## the gas-phase ion-pair formation e⁻ + MgCpH → MgH⁺ + Cp⁻ + e⁻
r2SCAN-D4//ωB97X-D3(BJ) results
remark: not checked against measurements
thermochemical threshold E_th(0 K): 8.91 eV

## gas-phase dissociative electron attachment e⁻ + Fe(chd)(CO)2 → Fe(chd)(CO)⁻ + CO, chd: 1,3-cyclohexadiene
B2GP-PLYP-D3(BJ)//ωB97X-D3(BJ) results
remark: not checked against measurements; the double hybrid and the other functionals disagree; a ground state's spin is unsure; spin-contaminated
thermochemical threshold E_th(0 K): 1.64 eV